Within HSE06, interstitial K in FeSi-type RuSi (P213) (remark: the guest may have taken a host atom's site; this charge state isn't settled) is found to have a closest potassium–ruthenium distance, charge state -1 of 2.50 Å.